Computed values

r²SCAN+rVV10 run on pristine CoSi2(111) terminated by a complete Si–Co–Si triple layer, surface Si atom (bonded to 2 Co and Si, and to O of the adsorbate; 0.2 Å above the adsorbate-free surface's top heavy atom; one of 2 alike) beside reacted O2 (split into 2 × O (on Si)), coverage 0.91 per nm² (remark: other products may be lower) finished: shortest bond length Si-Co = 2.21 Å, longest bond length Si-Co = 2.26 Å, bond length Si-Si = 2.45 Å, bond length Si-O (to the adsorbate) = 1.67 Å
RPBE//rev-vdW-DF2 run on ZrSi2 (Cmcm), (011) surface, outer planes as cut: Zr/Si/Si/Zr at depths of 0.0/0.2/0.6/0.8 Å, axes: 3.7 × 14.8 × 3.7 Å (remark: not checked against measurements) finished: work function = 3.57 eV; vs observed: ZrSi2 (Cmcm): work function = 3.9 eV
PBEsol ΔSCF on r²SCAN+rVV10 geometries run on clean Ru(0001), C atom (in C8H10O2Ru; bonded to 3 C and Ru; one of 2 alike) of the adsorbed product of the step Ru(dmbd)(CO)3 → Ru(dmbd)(CO)2* + CO* (dmbd = 2,3-dimethylbutadiene), coverage 0.99 per nm² (remark: not checked against measurements; the product may have lower forms; a charge-transfer final state, so the main line may lie higher) finished: core-level C 1s binding-energy shift (relative to C bonded to 3 C and Ru in gaseous Ru(dmbd)(CO)3, after adding the adsorbate-free surface's work function) = -1.27 eV
r²SCAN+rVV10//rev-vdW-DF2 run on the reaction Rh(EtCp)* → Rh* + (EtCp)* on Rh(211) (remark: this method puts whole depositions too far uphill; the slab's lower magnetic state isn't used) finished: reaction energy (each species adsorbed separately) = 0.14 eV
ωB97M-V/SMD//B3LYP-D4 run on F⁻-mediated splitting of Si(OH)F2-OSiH3 (SiO2 model cluster) at its Si–O bond under aqueous conditions, 6 further explicit waters, etchant at 1 mol/L, associative path (remark: this method missed its lab check) finished: electronic energy of the third intermediate relative to the separated reactants (adduct) = -40.3 kJ/mol, electronic energy of the fourth transition state relative to the separated reactants (H transfer) = -40.4 kJ/mol, electronic energy of the fourth intermediate relative to the separated reactants (adduct) = -52.2 kJ/mol, electronic energy of the fifth transition state relative to the separated reactants (Si-O breaks) = -44.8 kJ/mol, electronic energy of the product complex relative to the separated reactants = -79.4 kJ/mol
PBEsol + Landauer transport run on interstitial C at the asymmetric 52.2° grain boundary (3 -4 0)/(2 -11 10) (Σ75) in CsCl-type NiAl, site ranked 14 of 108 from the most stable by a learned potential, 0.81 solute atoms per nm² (remark: the same calculation in r2SCAN missed its lab check on pure metals' clean boundaries; may depend on the cell's size; may not be converged) finished: specific resistance added to the clean boundary's = 0.043 fΩ m², specific resistance = 0.732 fΩ m², mean electron reflection probability (incident from the (3 -4 0) grain) = 42.9 %, mean electron reflection probability (incident from the (2 -11 10) grain) = 43.3 %, Landauer conductance per area = 0.5885 ×10¹⁵ S/m²
r²SCAN+rVV10 run on clean Mo(110), 1,2,4-triazole adsorbed, 1.12 nm² cell finished: molecular adsorption energy (negative if bound) = -2.39 eV
r²SCAN-D4//PBE0-D3(BJ) run on the gas-phase reaction In(mmp)3 → In(mmp)2 + mmp, mmp: 1-methoxy-2-methyl-2-propoxo (remark: not checked against measurements) finished: bond dissociation enthalpy at 298 K = 328.7 kJ/mol
transition-state theory on HSE06-D3(BJ)//r²SCAN+rVV10 run on Si0.5Ge0.5(100)-(2×1), with one H on each dimer atom, reaction Si-H* + SiH2Cl2 → Si-Cl* + SiH3Cl, 1.22 nm² cell, gas at 10 Pa (remark: r2SCAN+rVV10 missed its lab check on sticking probabilities; one random arrangement of the alloy; with estimated vibrations) finished: log10 of the net rate per site in s⁻¹, ignoring competing reactions (150 °C) = -12.1, log10 of the net rate per site in s⁻¹, ignoring competing reactions (250 °C) = -9.7, log10 of the net rate per site in s⁻¹, ignoring competing reactions (350 °C) = -8.0, log10 of the net rate per site in s⁻¹, ignoring competing reactions (450 °C) = -6.8
HSE06 on r²SCAN+rVV10 geometries run on zinc blende AlN with Ca on 25% of the cation sites and Zr on 25% of the cation sites, stress-free, one quasi-random Al24Ca12Zr12N48 cell (remark: not checked against measurements) finished: energy relative to the wurtzite phase = 149.4 meV per formula unit
ωB97M-V//ωB97X-D3(BJ) run on gas-phase reaction CH3CH2OH + Si(OCH3)(OSiH3)3 → Si(OH)(OSiH3)3 + CH3CH2OCH3, second reactant: a molecular model of a methoxy group; surface modeled: silica (remark: not checked against measurements) finished: activation enthalpy at 298 K (from separated reactants, singlet path) = 268.0 kJ/mol
rev-vdW-DF2 run on layer of atomically adsorbed N on the (010) facet of ScSi terminated by scandium and silicon (indexed with c < a < b), 1.16 nm² cell (remark: not checked against measurements; the surface itself rearranges; lies above a mixture of thinner and denser layers in rev-vdW-DF2) finished: mean formation energy per adsorbate (6.9 per nm², against N2(g)) = -1.18 eV, mean formation energy per adsorbate (8.6 per nm², against N2(g)) = -1.27 eV
RPBE ΔSCF on r²SCAN+rVV10 geometries run on bare NiSi(010), in the setting Pnma, whose b is the shortest axis, surface Si atom (bonded to 4 Ni and Si, and to Cl of the adsorbate; 0.1 Å above the adsorbate-free surface's top heavy atom) beside reacted SiMeCl3 (split into CH3Cl2Si (on Ni and Si) and Cl (on Si)), coverage 0.89 per nm² (remark: its lab check passed, but had no case like this; the thin slab distorts; the surface is metastable, as it has a lower form; other products may be lower) finished: core-level Si 2p3/2 binding energy (from the Fermi level, calibrated to one measured line) = 99.92 eV, core-level Si 2p3/2 binding-energy shift (relative to the substrate's own line) = 0.25 eV
r²SCAN+rVV10 on rescaled r²SCAN geometries run on Al3Sc (Pm-3m), N trapped at a vacancy of Sc, N next to 4 Al and 1 Sc, including the vacancy's formation, N taken from N2 gas, removed Sc referred to the pure element (remark: not checked against measurements) finished: solution energy (without zero-point energy) = 1.51 eV, solution energy (with zero-point energy from r2SCAN) = 1.53 eV
RPBE//r²SCAN+rVV10 run on chlorine-passivated (2×1) reconstruction of the germanium (001) surface, outside the reaction site, reaction Si2H6(g) → SiH3* + SiH3* (dissociative adsorption) at the two atoms of one dimer (bare Ge and bare Ge), 2.56 nm² cell (remark: not checked against measurements) finished: adsorption energy before reaction (negative if bound) = 0.09 eV, reaction energy (from the separated reactants to the product) = -0.98 eV
GGA-PBEsol run on anatase TiO2 co-doped with 1 Pb and 2 Ta on Ti sites per 8 formula units, lowest arrangement found, stress-free, space group P2, the ideal anatase cell's axes a ≤ b (remark: the same calculation in PBEsol on the r2SCAN+rVV10 structure missed its lab check) finished: optical permittivity along a = 5.95, optical permittivity along b = 5.95, optical permittivity along c = 5.49
RPBE//r²SCAN+rVV10 run on a-HfO2 surface, F surface density 6.7 nm⁻², reaction Hf* + 4 F* + 4 HCl(g) → Hf vacancy + HfCl4(g) + 4 HF(g) at a top Hf atom (originally bonded to 5 F and 1 O), 1.19 nm² cell (remark: r2SCAN+rVV10 missed its lab check on which materials etch; one patch of a glass that a learned potential made; the surface is metastable, as it has a lower form) finished: overall reaction energy per atom removed = 2.42 eV
r2SCAN meta-GGA run on amorphous oxide with a metal composition of In:Ga:Zn = 1:1:2, O atom (bonded to 2 In and 1 Zn; to 2 In and 2 Zn without the defect; 2.41 Å from the defect) at an O vacancy holding two H (charge 0; as two H on metals; the missing O was bonded to 1 In and 3 Zn; nearest metals Zn at 1.8 Å, In at 2.1 Å, Zn at 2.1 Å, Zn at 2.6 Å and Zn at 3.5 Å) (remark: such values missed their lab check; a learned potential made the glass) finished: quadrupole coupling C_Q of ¹⁷O = 3.96 MHz, field-gradient asymmetry η = 0.35
RPBE run on O dangling bond (backed by two Hf) near the interface of amorphous HfO2 on monolayer WS2, 1.1 Å into the amorphous HfO2 from interface 2, total charge 0, reaction: O-H + H′2 → O-H′ + HH′ (remark: one path at one site in one model; not checked against measurements) finished: forward barrier = 2.63 eV, reverse barrier = 2.63 eV, reaction energy (final less initial state) = 0.00 eV
rev-vdW-DF2 run on adlayer of RuCp on Ru/Si-terminated CsCl-type RuSi(110), 1.7 nm² cell (remark: not checked against measurements; a forced packing, past saturation) finished: mean formation energy per adsorbate (4.7 per nm², against Ru(s), CH4(g) and H2(g)) = 6.09 eV
HSE06 hybrid DFT run on AlN (wurtzite), Sr content 25% and Hf content 25% of cation sites, stress-free, one quasi-random Al24Sr12Hf12N48 cell (remark: the same calculation in r2SCAN+rVV10 missed its lab check) finished: electromechanical coupling kt² = 11.6 %
RPBE on r²SCAN geometries run on RuTi (Pm-3m), Al on Ti's site, rich limits set by the pure elements or spontaneous vacancies, ignoring other compounds (remark: not checked against measurements) finished: solution energy (Ru-rich, Al from bulk Al) = -1.87 eV, solution energy (Ti-rich, Al from bulk Al) = -0.38 eV
ωB97X-D3(BJ) run on gaseous FeBr(CO)3⁺, quintet, cation of: bromotricarbonyliron finished: Hirshfeld charge on the Fe atom = 0.36 e, Hirshfeld charge on the Br atom = -0.09 e, least positive Hirshfeld charge on one carbonyl ligand = 0.22 e, most positive Hirshfeld charge on one carbonyl ligand = 0.25 e, Hirshfeld spin population on the Fe atom = 3.51, Hirshfeld spin population on the Br atom = 0.32
r²SCAN+rVV10 run on clean W(110), MoOF4 adsorbed on a full inhibitor layer of (dimethylamino)trimethylsilane (bound by SiMe3(NMe2) → SiC5H14N* + ½ H2; 2.0 per nm²), less one molecule per cell,, 1.48 nm² cell finished: shortest distance from the molecule's O to the surface's W = 1.98 Å, shortest distance from the molecule's Mo to the surface's W = 2.65 Å, height of the precursor's Mo above the undisturbed layer's top heavy atom = -2.8 Å, net Bader charge of the adsorbed molecule = -2.01 e
LC-ωPBE-D3(BJ)/SMD//B3LYP-D4 run on HF2⁻-induced splitting of the Hf–N bond in the oxidized hafnium nitride surface model Hf(OH)3-NH2 under aqueous conditions, 3 further explicit waters, etchant at 1 mol/L, a path on which the metal first binds the new group (remark: this method missed its lab check; the change with temperature is unreliable; the metal has fewer neighbors than in many solids, so may react far more easily than its film; the metal may hold too few waters; ωB97M-V's barriers on metals are below measured ones) finished: log10 of the Eyring rate per bond in s⁻¹ (80 °C, 1 mol/L of etchant) = 4.5
GGA-PBEsol run on Ba-substituted perovskite SrTiO3 (2 Ba on Sr sites per 8 formula units), one quasi-random cell, stress-free, space group Cm (remark: not checked against measurements) finished: calculated band gap = 2.00 eV
r²SCAN-D4//ωB97X-D3(BJ) run on the gas-phase ion-pair formation e⁻ + Si(O)H → SiO⁺ + H⁻ + e⁻ (remark: not checked against measurements) finished: thermochemical threshold energy at 0 K = 11.84 eV
RPBE run on a C dangling bond (backed by three Si) near the interface of SiO2 on the polar faces of 4H-SiC, 0.8 Å into the 4H-SiC from interface 2, the C face, (000-1), of 4H-SiC against SiO2, total charge 0, reaction: C• + H2 → C-H + H (remark: one path at one site in one model; the products have a lower arrangement; the same calculation in HSE06 missed its lab check) finished: energy of the final state relative to the neutral dangling bond alone and H2 in the gas = 0.86 eV
r2SCAN meta-GGA run on amorphous In-Ga-Zn oxide (In:Ga:Zn = 4:1:1), Zn atom (bonded to 4 O; 3.74 Å from the defect) at an O vacancy (charge +2; the missing O was bonded to 1 In, 1 Ga and 2 Zn; nearest metals In at 2.3 Å, Zn at 2.4 Å, Zn at 2.5 Å, Ga at 3.1 Å and Zn at 3.2 Å) (remark: not checked against measurements; a learned potential made the glass; includes a lasting rearrangement of the glass; without the cell's charged background, about 0.2 eV higher per unit of positive charge; with the core hole its sign may differ) finished: initial-state Zn 1s binding-energy shift (relative to its element's mean in the defect-free film) = 0.32 eV, initial-state Zn 1s binding-energy shift (relative to the same atom without the defect) = 0.49 eV
r²SCAN ΔSCF on r²SCAN+rVV10 geometries run on bare monoclinic ZrO2(-111), N atom (bonded to 2 H and C, and to Zr of the surface; donating an H bond to O) of intact adsorbed aniline, coverage 0.75 per nm² (remark: its lab check passed, but had no case like this) finished: core-level N 1s binding energy (from the vacuum level of the adsorbate-free surface, calibrated to one measured line) = 405.29 eV
harmonic transition-state theory on optB88-vdW//rev-vdW-DF2 run on surface reaction Al(CH3CH(CH2)CH3)3(ads) + TiI4(ads) → Al(CH3CH(CH2)CH3)3I(ads) + TiI3(ads) on Al-terminated γ-TiAl(110) (remark: the same calculation in rev-vdW-DF2 missed its lab check on barriers; the program warned about an electronic state; close to its periodic image, so may depend on the cell's size; only an estimate, as no saddle converged) finished: log10 of the backward rate constant in s⁻¹ (300 °C, per site at unit coverages) = -0.5
r²SCAN+rVV10//rev-vdW-DF2 run on HBr/C54-TiSi2(131) (Si/Ti-terminated, axis convention a < b < c) (remark: the same calculation in rev-vdW-DF2 missed its lab check on binding energies; some starts fell apart, so it may be short-lived) finished: harmonic free energy of adsorption at 10 Pa (200 °C) = 0.81 eV, harmonic free energy of adsorption at 10 Pa (300 °C) = 1.02 eV, harmonic free energy of adsorption at 10 Pa (400 °C) = 1.22 eV